First-principles data

We ran AM05 on Sb$_{Ge}$ in Zr$_{4}$NiGe [I422] (1 of 4 replaced) and found that its near-Fermi-level density of states (DOS, window half-width ≈ 0.4 eV) is 1.146 states/eV per atom. When AuZnGe [F-43m] is calculated with HISS, the near-Fermi-level density of states (DOS, window half-width ≈ 0.4 eV) is 0.232 states/eV per atom. We ran r²SCAN on Br$_{S}$ in chalcopyrite CuBS$_{2}$ (1 of 16 replaced) and found that its lattice parameter along the a axis is 5.019 angstrom, its lattice constant c is 9.161 angstrom, its mean dopant-site bond length (CN = 2) is 2.260 angstrom and its change in cell volume per atom is 2.538 %. We ran SG4 on a Ca$_{2}$SiO$_{4}$(001) slab [C2/c] (8.9 Å thick film) and found that its theoretical band gap E$_{g}$ is 4.03 eV. We ran r²SCAN on a CoAl$_{2}$Si$_{2}$(010) slab [C2/m] (7.3 Å thick film) and found that its surface energy per unit area is 1.40 J/m2. When the (010) surface of La6SbBi5 [C2/m] (20.8 Å film) is calculated with r2SCAN+D4, the near-Fermi-level density of states (DOS, window half-width ≈ 0.2 eV) is 0.185 states/eV per atom. When RhZnSb [F-43m] is calculated with HSE, the near-Fermi-level density of states (DOS, window half-width ≈ 0.4 eV) is 0.436 states/eV per atom. When Ag$_{Pt}$ in PtPd$_{3}$P [C2/m] (1 of 6 replaced) is calculated with MACE-MPA-0 (machine-learned potential), the energy of substitution is 0.67 eV. We ran HSE on Cu$_{Zn}$ in SrAu$_{2}$ZnSn [I$\bar{4}$m2] (1 of 5 replaced) and found that its energy of substitution is 0.35 eV. We ran PET-OMat-S+D3(BJ) (machine-learned potential) on ordered In$_{0.75}$Ga$_{0.25}$As [P3m1] and found that its formation energy is -0.17 eV per atom. When a Ti$_{2}$GeO$_{6}$(001) slab [P4$_{2}$/mnm] (13.2 Å thick film) is calculated with r2SCAN+D3(BJ)-ATM, the E$_{vac}$ − E$_{CBM}$ is 4.31 eV. We ran r²SCAN on neutral Nb$_{Ti}$ in Ti$_{2}$Nb$_{2}$C$_{3}$ [P$\bar{1}$] (28-atom host supercell) and found that its near-Fermi-level density of states (DOS, window half-width ≈ 0.4 eV) is 0.369 states/eV per atom. When Si$_{Bi}$ in Pd$_{2}$AuBi [Fm$\bar{3}$m] (1 of 8 replaced) is calculated with r²SCAN, the lattice parameter along the a axis is 6.599 angstrom, the mean dopant-site bond length (CN = 8) is 2.546 angstrom and the change in cell volume per atom is -1.451 %. When Au$_{14}$ZnIn [P4/mmm] is calculated with r²SCAN, the near-Fermi-level density of states (DOS, window half-width ≈ 0.4 eV) is 0.304 states/eV per atom. When NiPdZn$_{10}$ [Imm2] is calculated with HSEsol+SOC, the near-Fermi-level density of states (DOS, window half-width ≈ 0.4 eV) is 0.235 states/eV per atom. We ran r²SCAN on AgAs2CuO4 [P1, No. 1] and found that its volume per atom is 16.0 Å³/atom.